formula & functional & minimum Cu-Cu distance [angstrom] \\
\hline
Σ3 (112)[1-10] symmetric tilt grain boundary in fcc Cu & DFT (r2SCAN) & 2.41 \\